First-principles data

[r²SCAN] HfNb2MoC4 (C2/m), -1.5% uniaxial strain along [001]: cell length a = 10.54 Å, lattice constant b = 3.177 Å, lattice parameter c = 5.430 Å, density = 9.423 g/cm³, mean NN distance = 2.213 Å, d_min(Nb–first shell) = 2.194 Å
[r²SCAN] La4Ir3Sn (Pmm2), at 3 GPa: cell length a = 4.200 Å, lattice constant b = 4.446 Å, lattice parameter c = 10.73 Å, density = 10.37 g/cm³, mean NN distance = 2.817 Å, Sn-site bond length averaged over the 2 nearest neighbours = 2.742 Å
[r²SCAN] NiAs-type niobium(II) sulfide, -3% uniaxial strain along [1-100]: cell length a = 3.233 Å, lattice parameter c = 6.683 Å, density = 6.720 g/cm³, mean NN distance = 2.515 Å, d_min(S–first shell) = 2.515 Å, distance from S to its farthest first-shell neighbor = 2.523 Å [lab value: unstrained NbS (NiAs type, P63/mmc): a = 3.32, c = 6.46 Å]
[HSE] PbGe₃SSe₃ (Cm, monoclinic), -1.5% uniaxial strain along [010]: cell length a = 14.57 Å, lattice constant b = 3.919 Å, lattice parameter c = 6.960 Å, density = 5.889 g/cm³, mean NN distance = 2.627 Å, d_min(Se–first shell) = 2.567 Å
[r²SCAN] In3Ga3P5As (P3m1): cell length a = 4.039 Å, lattice parameter c = 19.86 Å, density = 4.637 g/cm³, mean NN distance = 2.425 Å, d_min(P–first shell) = 2.352 Å, distance from P to its farthest first-shell neighbor = 2.556 Å
[r²SCAN] intermetallic Zr₄NiGa (P4/mcc, tetragonal): cell length a = 6.622 Å, lattice parameter c = 5.312 Å, density = 7.032 g/cm³, mean NN distance = 2.728 Å, d_min(Ni–first shell) = 2.656 Å, distance from Ni to its farthest first-shell neighbor = 2.764 Å
[HSE] KNiO₆I (P312, trigonal) (remark: doubtful: two programs disagree under PBEsol): cell length a = 4.934 Å, distance from O to its farthest first-shell neighbor = 1.871 Å
[PBE+U] BaCr₂As₂O₈ (P1, triclinic): cell length a = 5.396 Å, lattice constant b = 5.436 Å, lattice parameter c = 8.481 Å